Calculated properties

PET-OMat-S (machine-learned potential) predicts that a (11-20)-oriented surface of wurtzite cadmium telluride (9.2 Å thick film) has a surface formation energy of 0.2 J m⁻².